[transition-state theory on rev-vdW-DF2//r2SCAN+rVV10 (no better than guessing on published processes)] uncovered W(110) vs. NH2/NH-terminated amorphous Si3N4 (4.3 and 4.3 per nm² respectively), initial uptake of MoCl5 after the inhibitor trimethylamine (100 Pa; a layer with a one-molecule gap in each cell wherever it stays), at 10 Pa precursor (remark: this method missed its lab check on sticking probabilities; first steps on ideal surfaces, not a film's selectivity; one patch of a glass that a learned potential made; the limits are for a further step that takes 1 s or no time; the slab has a lower form; this approach missed its lab check on selectivity; uptake on Si3N4 may be too high; uptake on W(110) is rough): lower limit of log10 of the uptake rate on W(110) over that on Si3N4 (550 °C) = 0.4, upper limit of log10 of the uptake rate on W(110) over that on Si3N4 (550 °C) = 1.4